When surface decomposition of Ti(CH₃)* to Ti(CH₂)* + H* on the Si termination of TiSi₂(111) in the C54 phase is calculated with RPBE//rev-vdW-DF2 (remark: this method puts whole depositions too far uphill), the reaction energy with each species adsorbed separately is 0.59 eV.
When the reaction [C5HF6O2]* + HfCl4 → Cl* + [C5HF6O2]HfCl3 at a full inhibitor layer of hexafluoroacetylacetone (enol) (bound by Hhfac + NH2* → C5HO2F6* + NH3; 1.7 per nm²), less one molecule per cell, on amorphous Si₃N₄ with 4.3×10¹⁴ cm⁻² NH₂ and 4.3×10¹⁴ cm⁻² NH (1.16 nm² supercell) is calculated with ωB97M-V//r²SCAN+rVV10 (remark: not checked against measurements; its edge-sharing tetrahedra may be unusually reactive; one patch of a glass that a learned potential made; other bonds change too; the slab has a lower form), the final-state energy with products adsorbed, relative to reactants at infinite separation is -1.42 eV and the overall reaction energy, separated reactants to separated products is 0.05 eV.
When the etch step *AlCl + *Cl → AlCl2(g) (the Al is an adatom, and takes Cl from the terrace) on Al(111) with 0.9 Cl per nm² on its terrace (1.10 nm² cell) is calculated with rev-vdW-DF2//r²SCAN+rVV10 (remark: not checked against measurements), the reaction energy to the adsorbed products, before desorption is -0.30 eV.
We ran r²SCAN+rVV10//rev-vdW-DF2 on the reaction CH2CHCHC* → CHCHCHC* + H* on Ir(111) (remark: not checked against measurements) and found that its reaction energy with each species adsorbed separately is -0.13 eV.
We ran r²SCAN+rVV10//rev-vdW-DF2 on the HCl* + O* → OH* + Cl* step on the Si-terminated (101̄2) facet of NbSi₂ (remark: not checked against measurements; the surface itself rearranges) and found that its reaction energy with each species adsorbed separately is -1.23 eV.
When CH₂CHCHCH₂* + O* -> CH₂CHCCH₂* + OH* on Ru (101̄5) is calculated with RPBE//rev-vdW-DF2 (remark: not checked against measurements), the reaction energy with each species adsorbed separately is 0.88 eV.
When the reaction thiophene → C4H3S* + H* (by C-H scission, on the surface's metal atoms) on clean TiN (100) facet (1.16 nm² supercell) is calculated with r²SCAN+rVV10 (remark: not checked against measurements), the final-state energy with products adsorbed, relative to reactants at infinite separation is -0.33 eV.
We ran HSE06-D3(BJ)//r²SCAN+rVV10 on the reaction Si-H* + Si(nPr)(OMe)3 → Si-OMe* + SiH(nPr)(OMe)2 (Si(nPr)(OMe)3 = trimethoxy(propyl)silane) on Si(100)-(2×1):H with one H per dimer atom (1.18 nm² supercell) (remark: not checked against measurements) and found that its final-state energy with products adsorbed, relative to reactants at infinite separation is -0.20 eV, its overall reaction energy, separated reactants to separated products is 0.31 eV and its desorption energy of the gaseous by-product is 0.51 eV.
When the etch step *WO2 + *Cl → WO2Cl(g) (the W is an adatom, and takes Cl from the terrace) on Cl-covered W(110) (3.5 Cl atoms per nm² on the terrace) (1.13 nm² surface cell) is calculated with rev-vdW-DF2//r²SCAN+rVV10 (remark: not checked against measurements), the reaction energy to the adsorbed products, before desorption is 0.48 eV.
When surface decomposition of Ti(CH₃)Cl₂* to Ti(CH₃)Cl* + Cl* on the Al termination of Al₃Ti(110) is calculated with rev-vdW-DF2 (remark: this method puts whole depositions too far uphill), the reaction energy with each species adsorbed separately is 0.36 eV.
We ran RPBE//r²SCAN+rVV10 on the reaction B(CH3)3(g) → B(CH3)2* + CH3* (dissociative adsorption; B(CH3)2 goes to the C atom and CH3 to the Si atom) at an atom of a step's edge and the lower terrace's nearest (bare Si and bare C) on otherwise hydrogen-covered (0001̄) face of 4H-SiC with bilayer steps (2.62 nm² surface cell) (remark: not checked against measurements) and found that its ΔE_rxn from the separated reactants to the product is -0.34 eV.
We ran optB88-vdW//rev-vdW-DF2 on Al(C₂H₅)₃F* → Al(C₂H₅)₂F* + C₂H₅* on Al-terminated RuAl(100) (remark: this method puts whole depositions too far uphill) and found that its reaction energy with each species adsorbed separately is -0.35 eV.
We ran RPBE//rev-vdW-DF2 on SiH₂OCH(CH₂N(CH₃)₂)(CH₃)* → dmap* + SiH₂* on Si-terminated NiSi₂(111) (dmap: 1-dimethylamino-2-propoxide) (remark: not checked against measurements) and found that its reaction energy with each species adsorbed separately is -0.10 eV.
We ran rev-vdW-DF2 on r²SCAN+rVV10 geometries on the reaction B-N + H2 → B-H + H-N of one molecule with one B-N bond in sp²-bonded a-BN (single typical site: bond length 1.45 Å, B under attack with 3 N neighbors, departing N with 3 B neighbors and angles to the bond of 116° and 130°) (remark: the same calculation in r2SCAN+rVV10 missed its lab check on reaction energies; the glass is a bond-switching model; the attacked bond doesn't fully break) and found that its reaction energy ΔE referenced to the isolated molecule and the bare glass, negative if favorable is 0.16 eV.
When the reaction Ni(CH2CHCH)(Cp)* → Ni(Cp)* + CH2CHCH* on Ni(111) is calculated with optB88-vdW//rev-vdW-DF2 (remark: this method puts whole depositions too far uphill), the reaction energy with each species adsorbed separately is 0.08 eV.
We ran r²SCAN+rVV10 on the reaction O-[C3H9Si]* + MoCl5 → O-MoCl4* + [C3H9Si]Cl at a full inhibitor layer of (dimethylamino)trimethylsilane (bound by SiMe3(NMe2) + H* → SiC3H9* + C2H7N; 2.8 per nm²), less one molecule per cell, on a-SiO₂ with a surface OH coverage of 4.1 per nm² (1.45 nm² supercell) (remark: not checked against measurements; one patch of a glass that a learned potential made; the slab has a lower form) and found that its final-state energy with products adsorbed, relative to reactants at infinite separation is -0.32 eV and its overall reaction energy, separated reactants to separated products is -0.05 eV.
We ran r²SCAN+rVV10//rev-vdW-DF2 on MoOCl₄* → MoCl₄* + O* on Mo(110) already carrying 5.3 × 10¹⁴ Cl adatoms/cm² (surface cell area 1.12 nm²) (remark: this method puts whole depositions too far uphill; the layer rearranges into a higher form than its reference, and a lower one may exist; it may split as it lands) and found that its reaction energy with each species adsorbed separately is -1.05 eV.
We ran rev-vdW-DF2 on dissociation of adsorbed SiH₂Cl into adsorbed SiHCl and an adsorbed H atom on Si-terminated IrSi(011) (axes b < a < c) (remark: not checked against measurements) and found that its reaction energy with each species adsorbed separately is -0.24 eV.
When the reaction RuCp2 → Ru(C5H5)* + C5H5* (dissociative adsorption) on Pt(111) surface, no adsorbates or surface termination groups (1.07 nm² surface cell) is calculated with rev-vdW-DF2//r²SCAN+rVV10 (remark: not checked against measurements; its electronic state is in doubt), the ΔE_rxn from the separated reactants to the product is -2.13 eV and the reaction energy at the most stable site found, from separated reactants to product is -2.24 eV.
We ran r²SCAN+rVV10//rev-vdW-DF2 on the loss of one H atom from adsorbed CH₃N(CH₃)CHC(CH₂)O to the Cu(111) surface, leaving CH₃N(CH₂)CHC(CH₂)O* and H* (remark: not checked against measurements) and found that its reaction energy with each species adsorbed separately is 0.31 eV.
When the reaction CHNH2* → CHNH* + H* on Al-terminated γ-TiAl(110) is calculated with RPBE//rev-vdW-DF2 (remark: not checked against measurements), the reaction energy with each species adsorbed separately is -0.42 eV.
When cleavage of CCCC* into 2 C2* on Si-terminated WSi₂(112) in its tetragonal phase is calculated with optB88-vdW//rev-vdW-DF2 (remark: not checked against measurements), the reaction energy with each species adsorbed separately is 0.88 eV.
When the etch step *ReO + *O → ReO2(g) (the Re is an adatom, and takes O from the terrace) on Re(0001) with 3.8 O per nm² on its terrace (1.05 nm² cell) is calculated with rev-vdW-DF2//r²SCAN+rVV10 (remark: not checked against measurements), the reaction energy to the adsorbed products, before desorption is 0.19 eV and the reaction energy, final state the adsorbed product in its most stable form found is -0.29 eV.
We ran rev-vdW-DF2 on r²SCAN+rVV10 geometries on the reaction Si-CH3 + H2O → Si-OH + CH4 of one molecule with one Si-CH3 bond in organosilicate glass (SiCOH) with CH3/Si = 1/3 (Si₃₀C₁₀O₅₅H₃₀ model) (at one 1.83 Å bond picked as typical, with the attacked Si bonded to O at 1.61, O at 1.62, O at 1.64 and C at 1.83 Å, and the leaving C to 3 H and 1 Si at angles of 110°, 111° and 112° to the bond) (remark: the same calculation in r2SCAN+rVV10 missed its lab check on reaction energies; the glass is a bond-switching model) and found that its energy of reaction (referenced to the free gas and pristine glass, with the byproduct desorbed to the gas phase, negative when favorable) is -1.04 eV.
We ran PBE0-D3(BJ) on r²SCAN+rVV10 geometries on the reaction Si-H + HBr → Si-Br + H2 of one molecule with one Si-H bond in hydrogenated amorphous silicon nitride (SiN:H) with 20% H (modelled as Si44N62H26) (lowest found in a search over such bonds) (remark: the same calculation in r2SCAN+rVV10 missed its lab check on reaction energies; the glass is a bond-switching model) and found that its energy of reaction (referenced to the free gas and pristine glass, with the byproduct desorbed to the gas phase, negative when favorable) is -1.22 eV.
We ran r²SCAN+rVV10//rev-vdW-DF2 on the reaction Si2H6* + Br* → SiH3SiH2* + HBr* on Si-terminated TaSi2(10-12) (remark: not checked against measurements; an adsorbate has partly split) and found that its reaction energy with each species adsorbed separately is 1.22 eV.
We ran ωB97M-V//r²SCAN+rVV10 on the reaction BuPO3H2 → O2P(OH)Bu* + H* (by O-H scission; BuPO3H2 = butylphosphonic acid) on native oxide of tungsten, modeled as amorphous WO₃ with 4.1 OH per nm² (1.46 nm² supercell) (remark: not checked against measurements; one patch of a glass that a learned potential made; the product is barely a minimum) and found that its final-state energy with products adsorbed, relative to reactants at infinite separation is -1.03 eV.
When the surface dissociation step CH₃CH₂CH₂C* + * → CH₃CH₂CHC* + H* on Al/Ir-terminated IrAl(110) is calculated with r²SCAN+rVV10//rev-vdW-DF2 (remark: not checked against measurements), the reaction energy with each species adsorbed separately is -0.17 eV.
We ran RPBE//rev-vdW-DF2 on the conversion of adsorbed Mo(NH₂)Cl to adsorbed Mo(HCl)(NH) on Mo/N-terminated β-Mo₂N(001) (remark: this method puts whole depositions too far uphill; the program warned about an electronic state) and found that its reaction energy with each species adsorbed separately is 2.58 eV.
We ran optB88-vdW//r²SCAN+rVV10 on the reaction MoO2Br2 → MoO2Br* + Br* on a-Ta₂O₅ with a surface OH coverage of 4.7 per nm² (1.27 nm² supercell) (remark: not checked against measurements; one patch of a glass that a learned potential made; other bonds change too; the slab has a lower form) and found that its energy change from isolated reactants to adsorbed products, surface annealed is -2.02 eV.
When the reaction hfac* + N2H4* → Hhfac* + NH2NH* on Rh(111) (Hhfac: hexafluoroacetylacetone (enol), hfac: hexafluoroacetylacetonate) is calculated with r²SCAN+rVV10//rev-vdW-DF2 (remark: not checked against measurements; the slab's lower magnetic state isn't used), the reaction energy with each species adsorbed separately is -0.36 eV.
When the reaction Ru(EtCp)2 → C14H17Ru* + H* (by C-H scission; Ru(EtCp)2 = bis(ethylcyclopentadienyl)ruthenium) on bare WC(0001), ending in W (0.88 nm² supercell) is calculated with RPBE//r²SCAN+rVV10 (remark: not checked against measurements), the final-state energy with products adsorbed, relative to reactants at infinite separation is -0.22 eV.